Crystal; System; Functional; ⟨d(Cl–In)⟩ over 2 In neighbors of the defect Cl [Å]
cubic indium oxide; chlorine incorporated on the oxygen sublattice, C1-symmetric defect with net charge +1; HSE06 at r2SCAN's lattice; 2.444